Computed values

β-Si₃N₄, Al-for-Si substitution paired with a N monovacancy, charge +1, spin 1/2, on the N site with 3 Si at a mean 1.73 Å, about Cs symmetry, nucleus: N with 3 Si at 1.69 to 1.76 Å, 1.69 Å from the atom with the most spin, mean of 2 alike, the lower in isotropic coupling's size of 2 such | HSE06 (remark: this charge is never the stable one) | ¹⁴N isotropic hyperfine coupling constant 5.46 MHz | ¹⁴N anisotropic hyperfine constant b (A∥ = a + 2b) 1.45 MHz | ¹⁴N nuclear quadrupole coupling constant -2.28 MHz | asymmetry parameter η 0.25 | Voronoi spin population of the atom 0.026 electrons | s-orbital spin population in the atom's PAW sphere 0.002 electrons
amorphous mixed oxide of indium, gallium and zinc in the atomic proportions 4:2:3, In atom (bonded to 6 O; 3.86 Å from the defect) at interstitial H (charge -1; as a hydroxyl; nearest metals Zn at 2.3 Å, Ga at 2.5 Å, Zn at 2.6 Å, In at 2.8 Å and Zn at 2.9 Å) | HSE06 on r2SCAN geometries (remark: such values missed their lab check, which had only other elements; a learned potential made the glass; it may ionize in a larger cell; metals trap two of the electrons, and in HSE06 such forms are almost never as stable as charge +1; includes a lasting rearrangement of the glass) | C_Q(¹¹⁵In) -182 MHz
wurtzite AlN co-doped with 25% Mg and 25% Hf on the cation sublattice, with the dopants restricted to every other basal plane, monodomain state, Al₂₄Mg₁₂Hf₁₂N₄₈ cell at its equilibrium lattice parameters | r2SCAN+rVV10 (remark: not checked against measurements) | piezoelectric modulus e33 2.08 C m⁻² | piezoelectric modulus e31 -0.55 C m⁻² | piezoelectric modulus e15 -0.35 C m⁻² | e31,f -1.82 C m⁻²
single Cu adatom on 1 ML pseudomorphic Ag/Pt(111) | transition-state theory on r2SCAN+rVV10 with PBEsol's prefactor (remark: not checked against measurements; the slab's magnetism may be an artefact; the added element's arrangement is assumed) | single-path hopping rate in the most favourable direction at 25 °C 9.1e+10 s⁻¹